Computed values

LaZrSbO$_6$ [P312, No. 149]; r2SCAN; mean atomic volume 14.5 A^3/atom
RaVSe$_3$ [Cmc2$_1$, No. 36]; r2SCAN; calculated energy band gap 0.59 eV
tetradymite-type Sb$_2$Te$_2$S, temperature: 600, bands: hse06, carriers: holes, doping: 19; AMSET without the carriers' screening of phonons (r2SCAN's bands fitted to HSE06's, with spin-orbit coupling); relative contribution of polar optical phonons to hole scattering in the pure crystal at 600 K 93 %; inverse hole lifetime due to polar phonons in the impurity-free crystal at 600 K 89.6 per ps; AMSET-predicted p-type electrical conductivity at a carrier density of 10¹⁹ cm⁻³ and T = 600 K 78 S/cm; p-type Seebeck coefficient S (10¹⁹ cm⁻³, 600 K, AMSET) 281 uV/K
Fe$_7$Ga$_3$ [C2/m, No. 12]; r2SCAN+DMFT at 600 K with a fixed double counting, paramagnetic, with an assumed rate for phonons; electrical resistivity ρ of the paramagnetic phase at 600 K from DMFT 125 micro-ohm cm; thermopower S (DMFT, PM phase, 600 K) -3 uV/K
ThCu$_3$ [Cmcm, No. 63]; r2SCAN; magnetic moment 0.00 μB/atom
TbMn6Sn4Ge2 [P6/mmm]; r2SCAN (remark: 4f moments left out); maximum magnetic moment on an individual atom 3.49 Bohr magnetons; μ_0M_s 0.00 T; magnitude of the spin polarisation P at the Fermi energy 0.00 %; energy of the lowest non-ferromagnetic order relative to the ferromagnetic state -18 meV per magnetic atom
CoGa$_3$ [P4$_2$/mnm, No. 136]; r2SCAN, from the optical spectrum; plasma frequency of the Drude term 2.51 eV
YCu4P2 [P42/mnm]; phonons alone in r2SCAN, at 300 K; electron mean free path λ at 300 K (r2SCAN, with any SOC correction) 11.9 nm; resistivity due to electron-phonon scattering at 300 K 17.14 micro-ohm cm
Nb$_2$B$_3$(170) [Cmcm, No. 63]; r2SCAN; surface formation energy 2.67 J m⁻²
Zn$_3$In$_2$Te$_6$ [C2, No. 5]; r2SCAN+U, from the elastic constants; polycrystalline P-wave velocity V$_P$ 3.27 km/s; polycrystalline transverse sound velocity 1.85 km/s; elastic Debye temperature 190 K
SrPd4Si2 [P42/mnm]; r2SCAN; calculated energy band gap 0.00 eV
MgCd2Se2S [Cmc21]; HSE06; calculated energy band gap 2.46 eV
ZnBe$_2$Te$_3$ [Imm2, No. 44]; r2SCAN+rVV10; shear modulus 36 GPa; Young's modulus of elasticity 89 GPa
In$_2$GeS [I$\bar{4}$2d, No. 122]; strained cells' stresses (r2SCAN+rVV10); P-wave modulus M as provided to AMSET 85 GPa
BiAlTeCl$_4$ [I$\bar{4}$, No. 82]; r2SCAN; ΔE$_f$ -1.32 eV atom⁻¹
LiBiF4 [I41/a]; PBE0; magnetic moment 0.00 μB/atom
Cr5SiB2 [I4/mcm]; r2SCAN, from the Fermi surface; average unscreened plasma frequency 1.86 eV
KTl$_3$Se$_2$ [C2/m, No. 12]; HSE06; calculated energy band gap 0.79 eV
Pr$_6$Ni$_2$N [C2/m, No. 12]; r2SCAN; mean atomic volume 26.4 A^3/atom
MgNi$_3$O$_6$ [P$\bar{1}$, No. 2]; r2SCAN; shear modulus 71 GPa; Young's modulus of elasticity 178 GPa
TmCoGe$_2$ [Cmcm, No. 63]; r2SCAN; ΔE$_f$ -0.58 eV atom⁻¹
ordered Mg$_{0.75}$Hg$_{0.25}$Te [I$\bar{4}$2m, No. 121], temperature: 900, bands: hse06, carriers: holes, doping: 19; r2SCAN's bands fitted to HSE06's (with spin-orbit coupling); SOC-included HSE06 gap of the input bands 2.03 eV
MgHgZn$_2$Se$_4$ [I$\bar{4}$2m, No. 121]; r2SCAN's bands fitted to HSE06's (with spin-orbit coupling); SOC-included HSE06 gap of the input bands 1.87 eV
(101) tetragonal Ag8NdZn4 surface [I4/mmm, no. 139]; r2SCAN; surface formation energy 1.07 J m⁻²